Computed values

ZnMe2 adsorbed on bare monoclinic HfO2(-111), coverage 0.76 × 10¹⁴ cm⁻², molecular state by r2SCAN+rVV10 → net charge of the adsorbed species by Bader partitioning 0.01 e, E_vac(after adsorption) − E_vac(before adsorption) -0.07 eV